{"formula": "Nb2BC", "sg": "Cmcm, No. 63", "xc": "r²SCAN", "volume per atom [Å^3/atom]": 11.5}
{"formula": "Ga3Ni4Sr2Si", "sg": "P-4m2, No. 115", "xc": "r²SCAN", "volume per atom [Å^3/atom]": 17.3}
{"formula": "Ga6PdCa2", "sg": "P-3m1, No. 164", "xc": "r²SCAN", "volume per atom [Å^3/atom]": 19.0}
{"formula": "In5IrZr", "sg": "P4/mmm, No. 123", "xc": "r²SCAN", "volume per atom [Å^3/atom]": 21.8}